crystal, symmetry, functional, remark, alloy formation enthalpy from the Immm parent compounds Nb5Ru6Pt and Nb5Co6Pt [meV per atom]
orthorhombic Nb5Co5RuPt, Imm2, HSE06, doubtful: it includes the strain energy of another functional's geometry, -391.5